Calculated properties

| Formula | Space group | Theory | Unsigned longitudinal piezoelectric modulus d in the c direction [pC/N] |
|---|---|---|---|
| BaCrF5 | P212121, #19 | r²SCAN, for one domain at 0 K | 0.0 |
| Sr2BeSi2O7 | P-421m, #113 | r²SCAN, for one domain at 0 K | 0.0 |
| rhombohedral BiFeO3 | - | r²SCAN+U, for one domain at 0 K | 17.1 |
| Y3FeO6 | Cmc21, #36 | r²SCAN+U, for one domain at 0 K | 1.0 |
| Hf3Ni3Sb4 | I-43d, #220 | r²SCAN, for one domain at 0 K | 0.0 |
| Ba3Fe2WO9 | P63mc, #186 | r²SCAN+U, for one domain at 0 K | 2.5 |
| MgZn2S3 | Cmc21, #36 | r²SCAN, for one domain at 0 K | 4.5 |
| Y3CoO6 | Cmc21, #36 | r²SCAN, for one domain at 0 K | 0.6 |
| Ba2Lu2O5 | Ima2, #46 | r²SCAN, for one domain at 0 K | 3.6 |
| Y3GaO6 | Cmc21, #36 | r²SCAN+rVV10, for one domain at 0 K | 0.8 |
| SrBiMnFeO6 | R3, #146 | r²SCAN+U, for one domain at 0 K | 9.1 |
| CaLaFeMoO6 | P21, #4 | r²SCAN+U, for one domain at 0 K | 0.0 |
| KNa2GdBr6 | R3, #146 | r²SCAN+rVV10, for one domain at 0 K | 11.5 |
| PaV3O6 | R3, #146 | r²SCAN, for one domain at 0 K | 2.9 |
| brownmillerite Sr2In2O5 | - | r²SCAN, for one domain at 0 K | 9.4 |